Computed values

PBEsol gives the (100) surface of Ca2ScCu9 [C2/m] (8.2 Å film) an electronic DOS in a window of about ±0.2 eV centered on the Fermi energy of 0.520 states/eV per atom.
r2SCAN predicts that substitutional F on the O site (4-fold site) in fergusonite GdTaO<sub>4</sub> [C2/c] (12.5% F doping) has a computed max. energy gap near E<sub>F</sub> of 3.713 eV and a computed energy gap between occupied and unoccupied states of 0.605 eV.
optB86b-vdW gives MgZr<sub>2</sub>ScRu<sub>2</sub> [I4mm] (remark: doubtful: it includes the strain energy of another functional's geometry) a formation energy from the elements of -0.41 eV atom⁻¹.
PBEsol gives Li<sub>3</sub>UO<sub>4</sub> [I4/mmm] a largest local spin magnetic moment μ<sub>spin</sub> of 0.782 μ_B.
HSE06 gives substitutional S on the As site in CuAsTe<sub>3</sub> [P2<sub>1</sub>] (substitution level 1/8) a substitution energy E<sub>sub</sub> of 0.55 eV.
PBEsol gives the (010) surface of Mg2PtAg3O6 [C2/m] (13.8 Å film) an electronic DOS in a window of about ±0.2 eV centered on the Fermi energy of 0.559 states/eV per atom.
MVS predicts that Ag<sub>3</sub>Al<sub>5</sub> [P4/mmm] has an electronic DOS in a window of about ±0.2 eV centered on the Fermi energy of 0.337 states/eV per atom.
LDA predicts that a (11-20) thin film of KCuCl<sub>2</sub> (thickness ≈ 10 Å, indices referred to the ordered cell, Cs substituted for the outermost K) has a computed minimum vertical band gap of 3.015 eV.